First-principles data

crystal	case	method	remark	result
T-phase (P42/nmc) ZrO2 (110) film with 6 layers of metal ions and vacuum on both sides	Miller indices based on a 3.6 × 3.6 × 5.2 Å unit cell, each surface carrying 1 extra O in peroxide form per 26 Å² cell	r2SCAN on r2SCAN+rVV10 geometries	not checked against measurements; the bare film is only metastable; it may have no barrier to the lower form; only metastable	oxygen adsorption energy E_ads per adatom in the peroxo configuration, with respect to the clean film and O2 (exothermic if negative) -0.118 eV
slab model of the orthorhombic Pca21 Hf0.5Zr0.5O2 (011) surface (free-standing, 12 cation layers)	(1×2) slab polarized along c, alternating planes of hafnium and zirconium, 1 O²⁻ per 75 Å² cell taken from the negative face and placed on the positive face	r2SCAN on r2SCAN+rVV10 geometries	not checked against measurements; the bare film is only metastable	reaction energy per pair of charges placed on the surfaces, relative to the clean slab (negative if favourable) -3.395 eV
a free-standing (112) film of 8 cation layers cut from tetragonal (P42/nmc) HfO2	indexed on a 3.6 × 3.6 × 5.2 Å cell, with 4 H2O taken up on each face per 36 Å² cell	r2SCAN on r2SCAN+rVV10 geometries	the same calculation in r2SCAN+rVV10 missed its lab check; the bare film is only metastable; it may have no barrier to the lower form; only metastable	integral adsorption energy per H2O, starting from the uncovered film (negative for exothermic uptake) -1.396 eV